{"compound": "[001] asymmetric tilt Σ5 (430)/(100) GB of fcc-Ir", "method": "DFT-PBEsol", "remark": "not checked against measurements", "work of separation [J/m²]": 4.83}
{"compound": "gas-phase dissociative electron attachment e⁻ + InEt(hmds) → In(hmds)⁻ + C2H5", "system": "hmds: bis(trimethylsilyl)amido", "method": "r2SCAN-D4//ωB97X-D3(BJ)", "remark": "not checked against measurements", "thermochemical threshold energy at 0 K [eV]": 0.02}
{"compound": "F on O's site in amorphous In-Ga oxide (In:Ga = 3:1)", "system": "at an O site originally bonded to Ga at 1.81 Å, Ga at 1.99 Å, In at 2.10 Å, Fermi level at the conduction band minimum, against ½F2 and ½O2", "method": "HISS", "remark": "a learned potential made the glass; not checked against measurements; one site in one model; includes a lasting rearrangement of the glass", "formation energy (charge -1) [eV]": 0.55}
{"compound": "cubic TiN", "space_group": "No. 225", "system": "He at a vacancy trap on the Ti sublattice, 6-fold N-coordinated He, E_f(V_Ti) included, relative to He(g) and removed Ti in its elemental phase", "method": "r2SCAN+rVV10 on rescaled r2SCAN geometries", "remark": "not checked against measurements", "solution energy (without zero-point energy) [eV]": 4.27, "solution energy (with zero-point energy from r2SCAN) [eV]": 4.38}
{"compound": "rock-salt AlN doped with 66.7 at.% Sc (cation basis)", "system": "fully relaxed Sc₃₂Al₁₆N₄₈ supercell, one special quasi-random structure", "method": "DFT-PBEsol", "lattice constant a [Å]": 4.349}
{"compound": "low-density a-InGaZnO₄ (ρ = 4.75 g/cm³)", "system": "O atom (bonded to 1 In and 2 Ga; 2.99 Å from the defect) at interstitial H (charge +1; as a hydroxyl; nearest metals Ga at 2.4 Å, Zn at 2.6 Å, Ga at 3.2 Å, In at 3.2 Å and Ga at 3.4 Å)", "method": "HSE06 on r2SCAN geometries", "remark": "such values missed their lab check; a learned potential made the glass; includes a lasting rearrangement of the glass", "quadrupole coupling C_Q of ¹⁷O [MHz]": 3.83}
{"compound": "dissociation of adsorbed TiCl into adsorbed Ti and Cl atoms on the Si-terminated (021) surface of C49-TiSi₂ (lattice constants a < c < b)", "method": "harmonic transition-state theory on rev-vdW-DF2", "remark": "this method missed its lab check on barriers; the surface itself rearranges", "log10 of the forward rate constant in s⁻¹ (200 °C)": -0.9, "log10 of the forward rate constant in s⁻¹ (300 °C)": 1.4, "log10 of the forward rate constant in s⁻¹ (400 °C)": 2.9, "log10 of the backward rate constant in s⁻¹ (300 °C, per site at unit coverages)": 8.0}
{"compound": "Ge–Si hydrolysis (cluster: Ge(SiH₃)(OH)₂-SiH₃, model for: SiGe, reagent and solvent: water)", "system": "associative route in pure H₂O, 3 explicit waters in addition to the reactants", "method": "ωB97M-V/SMD//B3LYP-D4", "remark": "this method missed its lab check; in ωB97M-V/SMD it lies below a neighboring minimum, so is no barrier from that side", "Gibbs energy of the first transition state relative to the separated reactants (Ge-O forms and 2 H transfers, 25 °C) [kJ/mol]": 99.3, "Gibbs energy of the third transition state relative to the separated reactants (2 H transfers, 25 °C) [kJ/mol]": 149.0}
{"compound": "the gas-phase reaction CF2Cl2 → CFCl2 + F", "method": "a collision-limit estimate on PBE0-D3(BJ)", "remark": "not checked against measurements", "log10 of an upper bound on the high-pressure rate constant in s⁻¹ (200 °C)": -32.7, "log10 of an upper bound on the high-pressure rate constant in s⁻¹ (300 °C)": -23.9, "log10 of an upper bound on the high-pressure rate constant in s⁻¹ (400 °C)": -17.6}
{"compound": "gas-phase dissociative electron attachment e⁻ + SiMe2(OiPr) → SiMe2⁻ + OiPr", "method": "PBE0-D3(BJ)//ωB97X-D3(BJ)", "remark": "not checked against measurements", "thermochemical threshold energy at 0 K [eV]": 3.28}
{"compound": "second transition state in the aqueous oxidation of the Si-As bond of Si(OH)3-AsH2 (a cluster model of arsenic-doped silicon) by H2O2", "system": "3 further explicit waters, etchant at 1 mol/L, multistep oxidation; at this point: H transfer", "method": "ωB97M-V/SMD//B3LYP-D4", "Si-As Wiberg bond order (bond to the leaving group)": 0.81, "intrinsic atomic orbital charge on the central Si [e]": 1.60, "intrinsic atomic orbital charge on the leaving As [e]": -0.17}
{"compound": "aqueous conversion of [Ta(HCO3)(OH)4(H2O)] (distorted octahedral, singlet, ligand bound by 1 O, protonated at O) to [Ta(CO3)(OH)3(H2O)] (octahedral, singlet, ligand bound by 2 O)", "system": "balanced by liquid water; ligand, in any protonation state: carbonate", "method": "PBE0-D3(BJ)/SMD//B3LYP-D4 with no outer waters", "remark": "not checked against measurements", "standard Gibbs energy change at 25 °C [kJ/mol]": -6.0}
{"compound": "Ba-Ta co-doped m-ZrO₂ (P21/c), 3.12 cat% Ba and 6.25 cat% Ta", "system": "fully relaxed Zr₂₉Ta₂BaO₆₄ supercell, one special quasi-random structure", "method": "DFT (LDA)", "remark": "not checked against measurements", "shortest edge of the pseudocubic cell [Å]": 5.095, "middle edge of the pseudocubic cell [Å]": 5.196, "longest edge of the pseudocubic cell [Å]": 5.234}
{"compound": "H₂ adsorbed on a freestanding MoS₂ monolayer with one S vacancy per 16 top-layer S sites", "system": "molecular adsorbate, areal density 0.72 nm⁻²", "method": "rev-vdW-DF2//r2SCAN+rVV10", "remark": "not checked against measurements; at best metastable, as a reacted form is lower in r2SCAN+rVV10", "adsorption energy (negative if bound) [eV]": -0.05}
{"compound": "SiO₂(101) surface (α-cristobalite) bearing 4.9 OH/nm² as single silanols", "system": "reaction O-SiMe3* + H2O2 → O-SiMe2(OMe)* + H2O (oxidant's insertion; following O-H* + SiMe3(NMe2) → O-SiMe3* + HNMe2; the grafted Si is bonded to one O of the surface), in-plane supercell area 1.63 nm²", "method": "r2SCAN+rVV10", "Bader charge of the reacting Si atom at the transition state [e]": 3.06, "Bader charge of the reacting C atom at the transition state [e]": -0.39, "Bader charge of the reacting H atom at the transition state [e]": 0.66}
{"compound": "H adlayer on the mixed Hf/N-terminated HfN(100) surface", "system": "slab cell with a surface area of 1.03 nm²", "method": "rev-vdW-DF2", "remark": "the program warned about an electronic state", "work function (17.5 per nm²) [eV]": 5.78, "mean Bader charge per adsorbate (17.5 per nm²) [e]": -0.42, "work function (19.5 per nm²) [eV]": 6.24, "mean Bader charge per adsorbate (19.5 per nm²) [e]": -0.42, "work function (23.4 per nm²) [eV]": 5.93, "mean Bader charge per adsorbate (23.4 per nm²) [e]": -0.32}
{"compound": "hydrogen-terminated silicon (100) in the 2×1 reconstruction (one H at each end of every dimer)", "system": "recoil ejection of SiH from the surface, kick 25° from the outward normal at a random open azimuth to the group SiH as a whole, which has 3 Si-Si bonds to the surface and whose Si lies 1.39 Å below the highest atom, 1.18 nm² cell at 0 K, one trajectory after a recoil of 9.44 eV", "method": "r2SCAN molecular dynamics", "magnetic moment within the SiH's atomic spheres (at 124.85 fs) [μB]": 0.24, "magnetic moment within the SiH's atomic spheres (at 175.49 fs) [μB]": 0.28, "magnetic moment within the SiH's atomic spheres (at 232.69 fs) [μB]": 0.28}
{"compound": "gas-phase reaction Al(C2H5)2(dmap) → Al(CH3N(CH2)CH2CH(CH3)O)(C2H5) + C2H6", "system": "dmap: 1-dimethylamino-2-propoxide", "method": "r2SCAN+rVV10//PBE0-D3(BJ)", "remark": "not checked against measurements", "reaction enthalpy at 298 K [kJ/mol]": 93.5}
{"compound": "(0001) face of bare ruthenium", "system": "ordered monolayer of the phosphonic acid C11H26NO3P (R-PO(OH)2 → RPO3H* + ½ H2, R = 11-aminoundecyl), 1-molecule cell, 3.97 molecules/nm²", "method": "r2SCAN+rVV10 on rev-vdW-DF2 geometries", "remark": "not checked against measurements", "reaction energy per molecule (from the uncoated surface and the gas, negative if favourable) [eV]": -3.30, "work function of the uncoated surface [eV]": 5.17}
{"compound": "reactant complex of the gas-phase abstraction CuI + SiH3 → Cu + SiH3I", "system": "in the doublet electronic state", "method": "ωB97X-D3(BJ)", "entropy at 298 K and 1 bar relative to the separated reactants [J/(mol K)]": -119.5, "Cu-Si distance (additional bond between the two reactants) [Å]": 2.31, "Cu-Si Mayer bond order (additional bond between the two reactants)": 0.77, "total Hirshfeld charge on the first reactant's atoms [e]": 0.04, "net spin population on the first reactant's atoms": 0.59}
{"compound": "4H-SiC", "space_group": "P63mc", "system": "Zn on Si's site, 4H polytype, charge -1, spin 1/2, on the hexagonal site of Si, about Cs symmetry", "method": "PBEsol on HSE06 geometries", "remark": "a mean over unlike nuclei or directions", "net spin on all the C atoms [electrons]": 0.84, "net spin on all the Si atoms [electrons]": 0.08, "net spin on all the Zn atoms [electrons]": 0.08}
{"compound": "pristine wurtzite ZnO(101̄0)", "system": "top Zn atom (originally bonded to 3 O) carrying 2 Cl and 1 en (the surface has 2 H on its O atoms; en = ethylenediamine), 1.34 nm² slab cell", "method": "r2SCAN+rVV10", "remark": "a state may be metastable", "Bader charge of the Zn atom [e]": 1.21, "total Bader charge of the ligands [e]": -1.09, "outward displacement of the Zn atom [Å]": 2.19, "length of the Zn atom's shortest bond to the surface [Å]": 1.93, "number of the Zn atom's remaining bonds to the surface": 1}
{"compound": "gaseous TaF5(OMe2)", "system": "name: (dimethyl ether)pentafluorotantalum", "method": "ωB97X-D3(BJ)", "zero-point energy [eV]": 2.566}
{"compound": "a free-standing (011) film of 5 cation layers cut from polar orthorhombic (Pca21) Hf0.5Zr0.5O2", "system": "polar axis c, Hf and Zr in alternate planes, bare", "method": "r2SCAN on r2SCAN+rVV10 geometries", "remark": "not checked against measurements", "energy of the crystal that it was cut from relative to the bulk monoclinic (P21/c) phase [meV per cation]": 54.6}
{"compound": "TiB2", "space_group": "P6/mmm", "system": "interstitial Cu", "method": "PBEsol on r2SCAN geometries", "remark": "not checked against measurements; may not be converged with the cell's size; it pushes an atom of B off its site", "solution energy (against bulk Cu) [eV]": 7.93}
{"compound": "HF₂⁻ attack in aqueous solution that breaks the Si–Si bond of SiHF-Si on a (100)-type edge of a ten-atom silicon cage passivated with hydrogen", "system": "3 added explicit waters, c(etchant) = 1 mol/L, along the associative path", "method": "ωB97M-V/SMD//B3LYP-D4", "remark": "this method missed its lab check; the change with temperature is unreliable; B3LYP-D4 and ωB97M-V disagree, so the saddle may be misplaced", "Gibbs energy barrier at 80 °C (largest rise from the reactants or any minimum reached first) [kJ/mol]": 71.3, "log10 of the Eyring rate per bond in s⁻¹ (80 °C, 1 mol/L of etchant)": 2.3}
{"compound": "α-Al₂O₃", "system": "Er at the Al position", "method": "DD-RSH-CAM", "distance from the Er atom to its nearest neighbour, O (charge +2) [Å]": 2.01, "displacement of the Er atom from the lattice site (charge +2) [Å]": 0.49, "distance from the Er atom to its nearest neighbour, O (charge +1) [Å]": 2.07, "displacement of the Er atom from the lattice site (charge +1) [Å]": 0.34, "distance from the Er atom to its nearest neighbour, O (charge 0) [Å]": 2.06, "displacement of the Er atom from the lattice site (charge 0) [Å]": 0.30}
{"compound": "first transition state in the aqueous cleavage of the Si-O bond of SiF3-OAs(OH)2 (a cluster model of arsenic-doped oxide) by F⁻", "system": "3 further explicit waters, etchant at 1 mol/L, associative path; at this point: Si-F forms", "method": "ωB97M-V/SMD//B3LYP-D4", "Si-O Wiberg bond order (bond to the leaving group)": 0.86, "intrinsic atomic orbital charge on the central Si [e]": 2.07, "intrinsic atomic orbital charge on the leaving O [e]": -0.97, "Si-F Wiberg bond order (forming bond)": 0.10}
{"compound": "added Si atom in a-Ru₃₇Ta₃₇N₂₆", "system": "inserted into the largest voids, then relaxed, average over sites", "method": "DFT (r2SCAN)", "remark": "a learned potential made the glass", "Bader charge of Si (at rest) [e]": 1.22, "Bader volume of Si (at rest) [Å³]": 9.8, "magnetic moment of Si (at rest) [μB]": 0.0, "distance from Si to its nearest atom (at rest) [Å]": 1.88}
{"compound": "self-trapped holes (peroxide, charge state +2) in amorphous In-Zn-O (In:Zn = 2:1)", "system": "on atoms up to a few Å from a valence-band-edge O atom initially bound to Zn at 1.88 and 1.90 Å and to In at 2.05 Å", "method": "HSE06 (relaxed in HSE06)", "remark": "a learned potential made the glass; not checked against measurements, and a related check on crystals missed; one site in one model; includes a lasting rearrangement of the glass; a lower form of another sort isn't counted", "effective correlation energy U [eV]": -0.96}
{"compound": "zinc-blende AlAs", "space_group": "F-43m", "system": "La on Al's site, neutral, 1e20 defects/cm³, 300 K, relaxation-time approximation", "method": "r2SCAN + T-matrix and Boltzmann transport", "remark": "this method missed its lab check", "phonon frequency (below which 50% of the heat is carried) [THz]": 2.9, "phonon mean free path (below which 50% of the heat is carried) [nm]": 60}
{"compound": "RhAl thermal ALD on Al/Rh-terminated RhAl(110) using RhCl₃ followed by Al(CH₃CH(CH₂)CH₃)3", "system": "doses: 10 Pa for 2 s then 100 Pa for 10 s, with 5 s purges", "method": "a mean-field microkinetic model on optB88-vdW//rev-vdW-DF2 (worse than guessing on published processes)", "remark": "this model missed its lab check; growth from the precursor alone may be false; saturation is unsure, as dense layers rebuild the surface", "lowest temperature of the ALD window (scanned from 50 to 400 °C) [°C]": 100, "highest temperature of the ALD window (scanned from 50 to 400 °C) [°C]": 125}